PbF2 [#225] by hybrid DFT (HSE06) → theoretical band gap 5.8 eV; vs experiment: band gap 5.0 eV (cubic)
SrGeTeS6 [#149], (11-20) surface plane, film 9.5 angstroms in thickness by HSEsol (remark: doubtful: the cells may differ in a second way, such as a distortion that only some of them made, so their differences needn't come from the stated change) → theoretical band gap 0.0 eV
Ga2In2AsN3 [#42] by DFT (PBEsol) → theoretical band gap 0.0 eV
Sn2LaNaO6 [#121] by DFT (PBEsol) → theoretical band gap 2.0 eV
CoVB2 [#119], (100) surface plane, film 5.9 angstroms in thickness by DFT (PBEsol) → theoretical band gap 0.0 eV
BiSr2 [#139] by DFT (PBE) → theoretical band gap 0.0 eV
ordered Sn0.5Si0.5O2 [#65], (010) surface plane, film 9.7 angstroms in thickness by hybrid DFT (HSE06) → theoretical band gap 2.9 eV
InGa4As5 [R3m], (11-20) surface, 8.1 Å film by HSEsol → theoretical band gap 1.6 eV; vs experiment: Ga0.8In0.2As (alloy, F-43m): band gap 1.13 eV (film, 300 K, direct; epitaxial single crystal on (100) GaAs, n = 1e17-1e18 cm-3, electroreflectance)